DFT results

formula & system & method & remark & core-level Hf 4f7/2 binding-energy shift (relative to the substrate's own line) [eV] & initial-state part of the Hf 4f7/2 shift (relative to the substrate's own line) [eV] & final-state (screening) part of the Hf 4f7/2 shift (relative to the substrate's own line) [eV] \\
\hline
clean m-HfO$_2$(001) & surface Hf atom (bonded to 5 O, and to Cl of the adsorbate; 1.2 Å below the adsorbate-free surface's top heavy atom; one of 2 alike) beside reacted AlCl3 (split into AlCl2 (on Hf and O) and Cl (on Hf)), adsorbed at an areal density of 0.95/nm² & r2SCAN ΔSCF on r2SCAN+rVV10 geometries & its lab check passed, but had no case like this; the surface is metastable, as it has a lower form; other products may be lower; less sure for a transition metal in a compound & 0.10 & -0.08 & 0.18 \\